formula, space group, case, functional, remark, result
Ni self-adatom at a close-packed step on Ni(100), -, -, RPBE, the same calculation in r2SCAN+rVV10 missed its lab check on metal adatoms, "adsorption energy of the adatom attached to the step from the lower terrace, free-atom reference (negative = bound) -3.874 eV"
bixbyite diindium trioxide, Ia-3, "Ni_{i}, in the lowest form on its migration path", DFT-HSE06, the supercell may bias an open shell's anisotropy; not checked against measurements, "minimum principal component of the elastic dipole tensor, charge state +2, Fermi level at the valence band maximum (positive for expansion) 5.8 eV; intermediate principal component of the defect elastic dipole in charge state +2, Fermi energy at the valence-band maximum, positive for a defect that expands the host 5.8 eV; largest eigenvalue of the defect force-dipole tensor at charge +2, with the Fermi level at the valence band edge (positive when the defect expands the lattice) 9.7 eV"
amorphous indium gallium zinc oxide with an atomic ratio of In:Ga:Zn = 1:1:4, -, "Zn atom (bonded to 4 O; 2.33 Å from the defect) at an O vacancy with one H 3.6 Å away (charge -1; as H on metal; the missing O was bonded to 2 In and 2 Zn; the metals nearest to the vacant site are In at 1.8 Å, In at 2.1 Å, Zn at 2.3 Å, Zn at 2.4 Å and In at 3.5 Å)", LAK on r2SCAN geometries, "such values missed their lab check; a learned potential made the glass; it may ionize in a larger cell; metals trap two of the electrons, and in HSE06 such forms are almost never as stable as charge +1", ⁶⁷Zn quadrupole coupling constant (C_Q) 50.2 MHz
w-aluminium nitride, -, "S_{N}–Zr_{Al}, charge 0, spin 1, about C3v symmetry, nucleus: Al with 3 N at 1.85 to 1.87 Å and 1 S at 2.19 Å, 3.77 Å from the atom with the most spin, mean of 3 alike", DFT-HSE06, -, ²⁷Al C_Q 9.69 MHz; η_EFG 0.27; Voronoi atomic spin population ρ 0.024 electrons; local s-channel spin population (PAW-sphere projection) 0.004 electrons; p-projected spin magnetization within the atom's PAW sphere 0.007 electrons; d-projected spin magnetization within the atom's PAW sphere 0.002 electrons
"Hf0.5Zr0.5O2:Tb (Pca2₁, 6.25% cation-site substitution, 1.56% of O sites vacant for charge balance)", -, "stress-free, one quasi-random Hf15Zr15Tb2O63 cell", r2SCAN+rVV10, -, volume per cation 33.91 Å³; mean polar off-site displacement of the anion sublattice from fluorite 0.274 Å
uncovered (110) surface of SnO2 with the rutile structure, -, "ordered monolayer of the thiol C10H5F17S (R-SH → RS* + H*, R = 1H,1H,2H,2H-perfluorodecyl, H* on a surface anion)", optB88-vdW on rev-vdW-DF2 geometries, "not checked against measurements; sensitive to the slab's thickness; a small difference, which magnifies errors", "ΔE per added molecule (1.86 → 2.33 molecules/nm², ΔE < 0 favorable) -2.7 eV; ΔE per added molecule (2.33 → 3.11 molecules/nm², ΔE < 0 favorable) -2.6 eV"
Al-terminated NiAl(100): AlH2(N(CH3)2)* -> AlH(N(CH3)2)* + H*, -, -, rev-vdW-DF2, this method missed its lab check, activation energy (E_a) relative to the adsorbed reactant state 0.40 eV; energy of the activated complex relative to the reactant in the gas phase -2.70 eV
monoclinic ZrO2, P21/c, "La on Zr's site next to Ti on Zr's site, charge 0, spin 1/2, about C1 symmetry, nucleus: O with 3 Zr at 2.06 to 2.14 Å, 2.68 Å from the atom with the most spin", PBEsol on HSE06 geometries, "a lower, rearranged state exists; the sign means little, as η is near 1", ¹⁷O NQCC -0.35 MHz
gas-phase formation of Ti(CH3)Cl2I and SiH2ClI from Ti(CH3)Cl3 and SiH2I2 via ligand exchange, -, -, r2SCAN-D4//ωB97X-D3(BJ), not checked against measurements, ΔH_r(T = 298 K) -0.1 kJ/mol
pristine Cu(111) slab, -, "band of the C-C stretch of CH bonded to two C (mixed with the C-C stretch of CH bonded to two C and Cu; the 2nd highest in wavenumber of 3 such; one mode per cell) at the reacting site after the step aniline → NHPh* + H* (aniline dissociates at a bond to H), 0.9 nm² cell", rev-vdW-DF2, not checked against measurements; the product may have lower forms, IR intensity per cell with the field normal to the surface 0.1 km/mol
a-InGaO (In:Ga = 1:1), -, "O atom (bonded to 3 In and 1 Ga at 1.87 to 2.60 Å), defect-free, quenched sample 8", DFT-r2SCAN, such values missed their lab check; a learned potential made the glass, ¹⁷O quadrupole coupling constant (C_Q) 3.53 MHz; quadrupolar asymmetry 0.85
organosilicate glass (SiCOH) with one methyl group to each Si (modelled as Si22C22O33H66), -, "reaction Si-O + H2S → Si-SH + H-O of one molecule with one Si-O bond, at one 1.63 Å bond picked for a low transition state, with the attacked Si bonded to 3 O and 1 C, and the leaving O to 2 Si at an angle of 132° to the bond", PBE0-D3(BJ) on r2SCAN+rVV10 geometries, the glass is a bond-switching model, theoretical band gap at Γ of the host cell before the molecule is added 7.60 eV; theoretical zone-centre energy gap of the cell before the neighbouring molecule reacts 6.68 eV; theoretical transition-state band gap at Γ 6.40 eV; theoretical cell bandgap at the Γ point after the reaction 6.86 eV
"Hf0.5Zr0.5O2:Ba (Pca2₁, 3.12% cation-site substitution, 1.56% of O sites vacant for charge balance)", -, "(111) film at +2% biaxial strain, one quasi-random Zr16Hf15BaO63 cell, uniform polarization reversal through the tetragonal structure", HSE06 on r2SCAN+rVV10 geometries, not checked against measurements; the tetragonal structure is distorted; the reversed state isn't stable, kinetic barrier to reach the tetragonal polymorph 36.2 meV per formula unit
"hydrogen at a Σ5 coincidence-site-lattice symmetric tilt boundary in fcc Al, (310) plane and [001] tilt axis", -, "interstitial, 0.99 solute atoms per nm²", DFT-r2SCAN, -, "shortest hydrogen-aluminum distance 1.79 Å; segregation-induced normal expansion of the grain boundary, relative to the undecorated boundary 0.02 Å"
ordered ZnSe0.25S0.75, P-43m, "Si_{S}, an ordered alloy", DFT-r2SCAN, the spin is unsure, "m_loc(Si), q = -1, PAW-sphere projection 0.19 μB"
perovskite SrZrO3 with 1 Sr replaced by Zn in a supercell of 8 formula units, -, "stress-free, space group Pm, pseudocubic axes a ≤ b ≤ c, single domain at 0 K and fixed strain", DFT (LDA), not checked against measurements, ΔD/(ε_0 ΔE) along a between E = ±1 MV/cm 29.0; a-axis polarisation induced by a field of 1 MV/cm 2.48 μC/cm²; ESD at 1 MV/cm along a 1.24 J/cm³
"NH2 at the α-quartz SiO2(0001) surface, F density 9.7 per nm²", -, "coverage 0.70 per nm², intact", r2SCAN+rVV10, -, shortest adsorbate–surface N–Si distance 2.00 Å; shortest donor-H-to-acceptor distance in N-H···F hydrogen bonds from the adsorbate 2.09 Å; maximum change in N–H bond length upon adsorption -0.007 Å
reaction Al(CH3)2Cl* → Al(CH3)Cl* + CH3* on Al-terminated RuAl(100) precovered with 1.9 dmbd per nm², -, "1.61 nm² cell, dmbd: 2,3-dimethylbutadiene", rev-vdW-DF2, this method missed its lab check on clean surfaces' barriers, activation energy (E_a) relative to the adsorbed reactant state 0.81 eV; energy of the activated complex relative to the reactant in the gas phase -0.79 eV
"hydroxylated α-Al2O3(0001) (5.1 terminal OH/nm², 5.1 bridging OH/nm²)", -, "C atom (bonded to 3 H and C; 1.8 Å above the adsorbate-free surface's top heavy atom) of intact adsorbed acetylacetone (enol), coverage 0.73 per nm²", HSE06 ΔSCF on r2SCAN+rVV10 geometries, a bond of the surface opens, binding energy E_b of the carbon 1s level with respect to the vacuum level of the surface without adsorbates (calibrated to one measured line) 291.45 eV
TiSi2 (titanium disilicide), Fddd, "Cd diffusing by the vacancy mechanism, on Si's site, paired with a vacancy of Si, axes a < b < c, rich limits set by the pure elements or spontaneous vacancies, ignoring other compounds", DFT-r2SCAN, this method missed its lab check; diffusion in real samples may be far faster, "activation energy of diffusion with equilibrium vacancies, Ti-rich 2.09 eV; activation energy of diffusion with equilibrium vacancies, Si-rich 2.88 eV"
TaN (tantalum(III) nitride), P-6m2, "Au diffusing by the vacancy mechanism, on N's site, paired with a vacancy of N, rich limits set by the pure elements or spontaneous vacancies, ignoring other compounds", optB86b-vdW on r2SCAN geometries, the same calculation in r2SCAN missed its lab check; may not be converged with the cell's size; diffusion in real samples may be far faster, "activation energy of diffusion with equilibrium vacancies, Ta-rich 5.31 eV; activation energy of diffusion with equilibrium vacancies, N-rich 7.98 eV"
a single Mo adatom on one layer of pseudomorphic Ru on Pt(111), -, -, RPBE, the same calculation in r2SCAN+rVV10 missed its lab check on metal adatoms; the added element's arrangement is assumed, ΔE_ads from the free atom (negative = exothermic) -5.721 eV
a single Ti adatom on Ag(100), -, -, RPBE, the same calculation in r2SCAN+rVV10 missed its lab check on metal adatoms, ΔE_ads from the free atom (negative = exothermic) -2.494 eV
As_Mo defect in a free-standing 2H-MoS2 monolayer, -, -, r2SCAN+rVV10, such values missed their lab check, E(2−/−) - E_VBM 2.43 eV; E_CBM - E(2−/−) -0.66 eV; (-1/-2) transition level referenced to vacuum -3.73 eV
interstitial H near the interface of Si3N4 on the polar faces of Al0.25Ga0.75N, -, "5.7 Å into the amorphous Si3N4 from interface 2, the N face, (000-1), of Al0.25Ga0.75N against Si3N4, bonded to 1 N at charge +1, bonded to 1 Si at charge -1", DFT-HSE06, "one site in one model; one charge is only metastable; its rebonding leaves an atom further out short of a bond; the H stays a proton, with its electrons on the stack's own atoms; this method missed its lab check", "E_t − E_v (+1/0), Al0.25Ga0.75N 4.55 eV; E_C − E_t (+1/0, Al0.25Ga0.75N) -0.83 eV; ε(+1/0) − E_VBM, a-Si3N4 3.84 eV; CTL (+1/0) depth below the a-Si3N4 CBM 0.61 eV"
"bare tetragonal SrTiO3(001), TiO2-ended", -, "ordered monolayer of the sulfonic acid C18H38O3S (R-SO3H → RSO3* + H*, R = octadecyl, H* on a surface anion), 4.95 molecules per nm², 3 per cell", rev-vdW-DF2, this kind of calculation missed its lab check, "monolayer thickness d between the uppermost atoms of the uncoated substrate and of the molecules, neglecting H 22.8 Å"
pristine rhodium (111) substrate, -, "surface Rh atom (bonded to 9 Rh, and to P of the adsorbate; 0.1 Å above the adsorbate-free surface's top heavy atom) beside intact adsorbed PCl3, coverage 1.01 per nm²", r2SCAN ΔSCF on r2SCAN+rVV10 geometries, "its lab check passed, but had no case like this; at best metastable, as a reacted form is lower", "Rh 3d5/2 core-level binding energy relative to E_F (calibrated against one experimental peak) 307.50 eV; Rh 3d5/2 binding energy shift relative to the substrate peak 0.29 eV; initial-state component of the Rh 3d5/2 binding energy shift with respect to the substrate line -0.04 eV; Rh 3d5/2 XPS shift due to final-state effects, measured from the substrate's own peak 0.33 eV"
rock-salt magnesium monoxide, -, "Sc_{Mg}–V_{O}, in its lowest form at each charge", DFT-HSE06, the pair may not be bound; the supercell may bias an open shell's anisotropy; not checked against measurements, "thermodynamic transition level ε(+2/+1) relative to the valence band maximum at a hydrostatic volumetric strain of -1.5% 3.135 eV; thermodynamic transition level ε(+2/+1) relative to the valence band maximum at a hydrostatic volumetric strain of +1.5% 3.202 eV; charge transition level ε(+2/+1) relative to the VBM at -2% biaxial strain in the (001) plane, most favorable defect orientation 3.050 eV; charge transition level ε(+2/+1) relative to the VBM at +2% biaxial strain in the (001) plane, most favorable defect orientation 3.204 eV; thermodynamic transition level (+2/+1) relative to the valence band maximum, uniaxial stress along [110] giving -1% strain, energetically preferred orientation 3.121 eV; thermodynamic transition level (+2/+1) relative to the valence band maximum, uniaxial stress along [110] giving +1% strain, energetically preferred orientation 3.139 eV"
subsurface interstitial N under the Si/Ti-terminated Ti5Si3(0001) surface, -, "2.1 N atoms/nm², most stable site up to 2.15 Å deep", rev-vdW-DF2, this method missed its lab check on pure metals, absorption energy of N relative to NH3(g) − 3/2 H2(g) (negative = exothermic) -3.54 eV; relative energy (on-surface nitrogen taken as zero) -1.81 eV
gas-phase reaction Mo(CO)5(CNMe) → Mo(CO)5 + CNMe, -, CNMe: methyl isocyanide, a collision-limit estimate on ωB97M-V//PBE0-D3(BJ), not checked against measurements, log10 of an upper bound on the high-pressure rate constant in s⁻¹ at 200 °C -1.2; log10 of an upper bound on the high-pressure rate constant in s⁻¹ at 300 °C 2.1; log10 of an upper bound on the high-pressure rate constant in s⁻¹ at 400 °C 4.5
cubic gallium monoarsenide, -, "Sn_{Ga}–V_{As}, net spin 0 μB at charge 0 and 1 μB at charge -1", HISS, the same atoms are lower as another defect; such values missed their lab check, "vertical excitation energy from the defect level to the CBM, initial charge state -1 0.75 eV; vertical emission energy for radiative capture of a hole by the defect in charge state -1 0.96 eV"
amorphous InGaZnO4 of low density (4.75 g/cm³), -, "random O atom, defect-free", LAK with a full core hole on r2SCAN geometries, such values missed their lab check; a learned potential made the glass, "mean O K-edge centroid energy for 64 sites (528–548 eV window, 1 eV broadening, calibrated against the experimental ZnO peak) 538.47 eV; normalized first moment of the O K-edge XAS over 528–548 eV (1 eV broadening, energy axis aligned to the experimental ZnO peak, lowest of 64 sites) 537.98 eV; O K-edge absorption centroid (528–548 eV, 1 eV broadening, calibrated to the measured ZnO peak, maximum over 64 sites) 539.13 eV; 1-standard-deviation spread in the center of gravity of the O K-edge absorption spectrum over 64 sites 0.21 eV; O K-edge XAS centroid (528–548 eV, 1 eV broadening, calibrated to the measured ZnO peak), averaged over the 7 sites bonded to 2 Ga and 1 Zn 538.55 eV; O K-edge XAS centroid (528–548 eV, 1 eV broadening, calibrated to the measured ZnO peak), averaged over the 9 sites bonded to 2 In and 1 Ga 538.43 eV"